First-principles data

compound; symmetry; case; functional; remark; top optical phonon [cm-1]
RbBaCl3; R-3; -; PET-OMat-S (machine-learned potential); without LO-TO splitting; 173
Nb2WSi3C6; P3m1; -; PET-OMAD-S (machine-learned potential); without LO-TO splitting; 821
Ni6Al5Sn; Cmmm; -; DFT (PBEsol); without LO-TO splitting; 350
NiCo2Ir2ZnGa2; P4mm; -; MACE-MPA-0 (machine-learned potential); without LO-TO splitting; 233
CH3N3O2Se; P-1; at 2 GPa; PET-OMat-S+D3(BJ) (machine-learned potential); without LO-TO splitting; 3131
BaLi4Y4; I4/mmm; -; DFT (PBEsol); without LO-TO splitting; 308
Ir8Cu; I4/mmm; -; DFT (PBEsol); without LO-TO splitting; 201
Mo2RhS2Se4; P3m1; -; r2SCAN+rVV10; without LO-TO splitting; 353